DFT results

Q: What does DFT-PBEsol give for hexagonal TiPtIn in P-62m, hexagonal?
A: The net magnetization is 0.10 Bohr magnetons per atom.